Within r²SCAN, tetragonal CaAgF4 (space group No. 140) is found to have a formation enthalpy of -2.8 eV per atom.

Within r²SCAN, monoclinic barium iridate (space group No. 12) is found to have a formation enthalpy of -1.8 eV per atom.

monoclinic La3Mg7Ir4 (space group No. 12) was studied in r²SCAN, where its formation enthalpy equals -0.5 eV per atom.

Within r²SCAN, LaCu2Sb2 (space group P4/nmm) is found to have a formation enthalpy of -0.6 eV per atom.

Within r²SCAN, cubic NbIr31 (space group No. 221) (non-spin-polarized) is found to have a formation enthalpy of -0.1 eV per atom.

Measurements on CaSiO3 (C2/c) find a formation enthalpy of -1578 kJ/mol (α, pseudowollastonite, 298 K). Within r²SCAN, two-layer pseudowollastonite (calcium metasilicate) is found to have a formation enthalpy of -3.3 eV per atom.

Within r²SCAN, monoclinic Fe7Ni3 (space group No. 12) is found to have a formation enthalpy of 0.0 eV per atom.

monoclinic Co23Rh24CdAs24 (space group No. 6) was studied in r²SCAN, where its formation enthalpy equals -0.2 eV per atom.